Calculated properties

HSE06 on r²SCAN+rVV10 geometries gives the 180° domain wall on (010) in polar orthorhombic (Pca21) Hf<sub>0.944</sub>La<sub>0.028</sub>Ta<sub>0.028</sub>O<sub>2</sub> (tetragonal component conserved, polar layers matched across the boundary, one sample of random alloy disorder on 216 sites) (remark: not checked against measurements; its three steps pass no Ta) an average barrier for the planar wall to advance one step, O not leaving its cation tetrahedron of 69 mJ/m².